Task: estimate the DFT (r2SCAN) result for the (211) surface of Ba4Pb3Ti4Nb4O24 in P-43m.
Answer: surface energy 1.1 J/m2

Q: What does DFT (r2SCAN) give for the (041) surface of BiReO4 in Cmcm?
A: The surface energy is 1.1 J/m2.

Task: estimate the DFT (r2SCAN) result for the (210) surface plane of La₂PbO₅ in Pnma, orthorhombic.
Answer: surface energy 0.7 J/m2

Q: What does r2SCAN+rVV10 give for the (110) surface of TlGeTe2 in P21/c?
A: The surface energy is 0.2 J/m2.